compound; system; functional; remark; quadrupole coupling C_Q of ¹¹⁵In [MHz]
amorphous oxide of In and Ga in the atomic ratio 2:1; "In atom (bonded to 5 O; to 6 O without the defect; 2.59 Å from the defect) at an O vacancy (charge 0; the missing O was bonded to 2 In and 1 Ga; nearest metals Ga at 1.6 Å, In at 2.0 Å, In at 2.6 Å, In at 3.1 Å and In at 3.4 Å)"; LAK on r2SCAN geometries; "such values missed their lab check, which had only other elements; a learned potential made the glass; the sign means little, as η is near 1"; 172